Calculated properties

reaction WOI(g) + e⁻ → WI⁺(g) + O(g) + 2e⁻ by r2SCAN-D4//ωB97X-D3(BJ) (remark: not checked against measurements) → thermochemical threshold energy at 0 K 15.22 eV
gas-phase dissociative ionization e⁻ + InH2(NEt2) → InH2⁺ + NEt2 + 2 e⁻ by PBE0-D3(BJ)//ωB97X-D3(BJ) (remark: not checked against measurements) → thermochemical threshold energy at 0 K 9.22 eV
gas-phase ion-pair formation e⁻ + CuF(vtms) → CuF⁻ + SiMe3(vinyl)⁺ + e⁻, vtms: vinyltrimethylsilane by r2SCAN-D4//ωB97X-D3(BJ) (remark: not checked against measurements) → thermochemical threshold energy at 0 K 9.69 eV
gas-phase dissociative electron attachment e⁻ + BMe(OMe)2 → B(OMe)2⁻ + CH3 by CCSD(T)//ωB97X-D3(BJ) (remark: not checked against measurements) → thermochemical threshold energy at 0 K 3.99 eV